First-principles data

Crystal & Symmetry & Case & Method & Remark & Result \\
\hline
one Li atom on free-standing graphene with a divacancy whose 4 rim atoms are replaced by N and O in turn & - & - & RPBE on r²SCAN+rVV10 geometries & the same calculation in r2SCAN+rVV10 missed its lab check & binding energy at the most stable site, relative to the free atom (positive = bound) 3.55 eV; relative energy of the deepest site (zero: adatom on pristine sheet) -2.52 eV \\
V adatom on free-standing graphene with a divacancy & - & - & rev-vdW-DF2 on r²SCAN+rVV10 geometries & the same calculation in r2SCAN+rVV10 missed its lab check & binding energy at the most stable site, relative to the free atom (positive = bound) 6.59 eV; ETS − E_free atom for penetration through the sheet -5.61 eV; relative energy of the deepest site (zero: adatom on pristine sheet) -5.32 eV; energy of the penetration transition state referenced to the adatom on the pristine sheet -4.34 eV \\
single Pd atom on free-standing ML 1H-MoSe2 with one empty Se column & - & - & RPBE on r²SCAN+rVV10 geometries & the same calculation in r2SCAN+rVV10 missed its lab check & binding energy at the most stable site, relative to the free atom (positive = bound) 3.03 eV; ETS − E_free atom for penetration through the sheet -0.20 eV; relative energy of the deepest site (zero: adatom on pristine sheet) -1.64 eV; energy of the penetration transition state referenced to the adatom on the pristine sheet 1.19 eV \\
single K atom on free-standing monolayer 1H-WS2 with a V_WS3 vacancy complex (one W and three neighbouring S, cut from the upper face) & - & - & r²SCAN+rVV10 & this method missed its lab check & binding energy at the most stable site, relative to the free atom (positive = bound) 2.89 eV; ETS − E_free atom for penetration through the sheet 0.56 eV; formation energy at the most stable site, referenced to bulk K -1.97 eV; transition-state energy for passing through the sheet, relative to bulk K 1.48 eV; relative energy of the deepest site (zero: adatom on pristine sheet) -1.41 eV; energy of the penetration transition state referenced to the adatom on the pristine sheet 2.04 eV \\
single Bi atom on freestanding pristine monolayer 1H-MoTe2 & - & - & rev-vdW-DF2 on r²SCAN+rVV10 geometries & the same calculation in r2SCAN+rVV10 missed its lab check & binding energy at the most stable site, relative to the free atom (positive = bound) 0.46 eV; ETS − E_free atom for penetration through the sheet 1.39 eV \\
single Au atom on free-standing ML 1H-MoSe2 with one empty Se column & - & - & rev-vdW-DF2 on r²SCAN+rVV10 geometries & the same calculation in r2SCAN+rVV10 missed its lab check & binding energy at the most stable site, relative to the free atom (positive = bound) 2.74 eV; ETS − E_free atom for penetration through the sheet -0.44 eV; relative energy of the deepest site (zero: adatom on pristine sheet) -1.80 eV; energy of the penetration transition state referenced to the adatom on the pristine sheet 0.50 eV \\
one Ga atom on free-standing monolayer h-BN with a single N vacancy & - & - & HSE06+rVV10 on r²SCAN+rVV10 geometries & the same calculation in r2SCAN+rVV10 missed its lab check & binding energy at the most stable site, relative to the free atom (positive = bound) 2.12 eV; ETS − E_free atom for penetration through the sheet 1.44 eV; relative energy of the deepest site (zero: adatom on pristine sheet) -1.81 eV; energy of the penetration transition state referenced to the adatom on the pristine sheet 1.74 eV \\
Bi/1H-WS2 free-standing monolayer with two adjacent top-face S monovacancies (one Bi atom) & - & - & r²SCAN+rVV10 & this method missed its lab check & binding energy at the most stable site, relative to the free atom (positive = bound) 2.75 eV; ETS − E_free atom for penetration through the sheet 5.14 eV; formation energy at the most stable site, referenced to bulk Bi -0.20 eV; transition-state energy for passing through the sheet, relative to bulk Bi 7.68 eV; relative energy of the deepest site (zero: adatom on pristine sheet) -2.47 eV; energy of the penetration transition state referenced to the adatom on the pristine sheet 5.41 eV \\
single Al atom on free-standing ML 1H-MoSe2 with one empty Se column & - & - & rev-vdW-DF2 on r²SCAN+rVV10 geometries & the same calculation in r2SCAN+rVV10 missed its lab check & binding energy at the most stable site, relative to the free atom (positive = bound) 2.22 eV; ETS − E_free atom for penetration through the sheet -0.71 eV; relative energy of the deepest site (zero: adatom on pristine sheet) -0.95 eV; energy of the penetration transition state referenced to the adatom on the pristine sheet 0.55 eV \\
one Se atom on free-standing monolayer h-BN with a single N vacancy & - & the relaxed defect's two sides differ, and one is called the upper & HSE06-D3(BJ) on r²SCAN+rVV10 geometries & barely checked against measurements & binding energy at the most stable site (relative to the free atom, positive if bound) 5.03 eV; energy relative to an adatom on the pristine sheet (at its deepest site) -4.55 eV \\
one Au atom on free-standing monolayer h-BN with a six-atom hole (one ring) whose 6 rim atoms each carry one H & - & - & HSE06+rVV10 on r²SCAN+rVV10 geometries & the same calculation in r2SCAN+rVV10 missed its lab check & binding energy at the most stable site, relative to the free atom (positive = bound) 0.41 eV; ETS − E_free atom for penetration through the sheet 0.43 eV; relative energy of the deepest site (zero: adatom on pristine sheet) -0.09 eV; energy of the penetration transition state referenced to the adatom on the pristine sheet 0.76 eV \\
one palladium atom on a suspended hexagonal BN single layer with one nitrogen monovacancy & - & - & HSE06+rVV10 on r²SCAN+rVV10 geometries & the same calculation in r2SCAN+rVV10 missed its lab check & binding energy at the most stable site, relative to the free atom (positive = bound) 4.55 eV; ETS − E_free atom for penetration through the sheet -0.65 eV; relative energy of the deepest site (zero: adatom on pristine sheet) -3.56 eV; energy of the penetration transition state referenced to the adatom on the pristine sheet 0.34 eV \\
one Zn atom on a substrate-free 1H-MoSe2 single layer with an isolated Se vacancy in the upper atomic plane of Se & - & - & RPBE on r²SCAN+rVV10 geometries & the same calculation in r2SCAN+rVV10 missed its lab check & binding energy at the most stable site, relative to the free atom (positive = bound) 0.21 eV; ETS − E_free atom for penetration through the sheet 3.85 eV; relative energy of the deepest site (zero: adatom on pristine sheet) -0.35 eV; energy of the penetration transition state referenced to the adatom on the pristine sheet 3.71 eV \\
isolated Fe atom on substrate-free 1T-PtSe2 single layer with a cross-layer Se vacancy pair on nearest-neighbour top and bottom sites & - & - & HSE06+rVV10 on r²SCAN+rVV10 geometries & the same calculation in r2SCAN+rVV10 missed its lab check & binding energy at the most stable site, relative to the free atom (positive = bound) 4.26 eV; ETS − E_free atom for penetration through the sheet -3.26 eV; relative energy of the deepest site (zero: adatom on pristine sheet) -2.76 eV; energy of the penetration transition state referenced to the adatom on the pristine sheet -1.77 eV \\
single Bi atom on free-standing monolayer 1H-TaS2 with a single Ta vacancy & - & - & r²SCAN+rVV10 on rev-vdW-DF2 geometries & this method missed its lab check; noisy, as this method makes the sheet falsely magnetic & binding energy at the most stable site, relative to the free atom (positive = bound) 3.97 eV; ETS − E_free atom for penetration through the sheet -2.78 eV; relative energy of the deepest site (zero: adatom on pristine sheet) -2.34 eV; energy of the penetration transition state referenced to the adatom on the pristine sheet -1.16 eV \\
one Y atom on free-standing monolayer 1H-WS2 with a vacancy of one W and three of its S neighbours (cut from the upper face) & - & - & rev-vdW-DF2 on r²SCAN+rVV10 geometries & the same calculation in r2SCAN+rVV10 missed its lab check & binding energy at the most stable site, relative to the free atom (positive = bound) 6.71 eV; ETS − E_free atom for penetration through the sheet -5.80 eV; relative energy of the deepest site (zero: adatom on pristine sheet) -4.78 eV; energy of the penetration transition state referenced to the adatom on the pristine sheet -3.88 eV \\
Cu & Fm-3m & Zr_Cu + N_i defect complex, 108-site supercell & r2SCAN meta-GGA & not checked against measurements & binding energy of the lowest-energy configuration found (positive = attractive) 1.145 eV \\
lone cobalt (Co) atom on free-standing pristine monolayer 1H-WSe2, lattice stretched 2% in both in-plane directions & - & - & RPBE on r²SCAN+rVV10 geometries & the same calculation in r2SCAN+rVV10 missed its lab check & binding energy at the most stable site, relative to the free atom (positive = bound) 1.46 eV; ETS − E_free atom for penetration through the sheet -0.73 eV \\
Al & Fm-3m & Cu-H pair (Cu on Al's site and interstitial H), 108-site supercell, 3.27 Å apart, sharing 2 host neighbours, H beside 4 Al & r2SCAN meta-GGA & not checked against measurements & binding energy of the complex (positive if association is favoured) 0.016 eV \\
single W atom on suspended 1H-MoS2 monolayer with a nearest opposite-face pair of S vacancies at 4% biaxial tension & - & - & RPBE on r²SCAN+rVV10 geometries & the same calculation in r2SCAN+rVV10 missed its lab check & binding energy at the most stable site, relative to the free atom (positive = bound) 5.53 eV; ETS − E_free atom for penetration through the sheet -3.46 eV; relative energy of the deepest site (zero: adatom on pristine sheet) -1.39 eV; energy of the penetration transition state referenced to the adatom on the pristine sheet 0.68 eV \\
one Pb atom on a substrate-free 1H-MoSe2 single layer with an isolated Se vacancy in the upper atomic plane of Se & - & - & rev-vdW-DF2 on r²SCAN+rVV10 geometries & the same calculation in r2SCAN+rVV10 missed its lab check & binding energy at the most stable site, relative to the free atom (positive = bound) 3.28 eV; ETS − E_free atom for penetration through the sheet 3.09 eV \\
single Sc atom on freestanding monolayer h-BN with a tetravacancy (one N and its three nearest neighbours missing) & - & - & rev-vdW-DF2 on r²SCAN+rVV10 geometries & the same calculation in r2SCAN+rVV10 missed its lab check & binding energy at the most stable site, relative to the free atom (positive = bound) 10.97 eV; ETS − E_free atom for penetration through the sheet -10.95 eV; relative energy of the deepest site (zero: adatom on pristine sheet) -10.44 eV; energy of the penetration transition state referenced to the adatom on the pristine sheet -10.42 eV \\
one Li atom on free-standing pristine monolayer 1T-HfS2 & - & - & rev-vdW-DF2 on r²SCAN+rVV10 geometries & the same calculation in r2SCAN+rVV10 missed its lab check & binding energy at the most stable site, relative to the free atom (positive = bound) 2.83 eV \\
single Cs atom on free-standing graphene with a C monovacancy whose 3 edge atoms are substituted by N & - & - & RPBE on r²SCAN+rVV10 geometries & the same calculation in r2SCAN+rVV10 missed its lab check & binding energy at the most stable site, relative to the free atom (positive = bound) 2.78 eV; ETS − E_free atom for penetration through the sheet 7.88 eV; relative energy of the deepest site (zero: adatom on pristine sheet) -1.68 eV; energy of the penetration transition state referenced to the adatom on the pristine sheet 8.97 eV \\